Simulation summary

Cu7Al (Fm-3m) by DFT (r2SCAN) (remark: metallic, and in good metals electrons carry most of the heat) → electronic contribution to the thermal conductivity at 300 K (Wiedemann–Franz law) 210 W/mK, Pugh ratio (K/G) 2.79, longitudinal wave velocity 5.27 km/s, transverse wave speed cT 2.59 km/s, average sound speed v_avg 2.91 km/s, T_Debye 381 K, κph,min 1.1 W/mK
YBa2S3 (P-3m1) by r²SCAN+rVV10 (remark: metallic, and in good metals electrons carry most of the heat) → κe at 300 K (Wiedemann–Franz, r2SCAN) 21 W/mK, Pugh ratio (K/G) 1.73, longitudinal wave velocity 4.88 km/s, transverse wave speed cT 2.79 km/s, average sound speed v_avg 3.10 km/s, T_Debye 305 K, κph,min 0.64 W/mK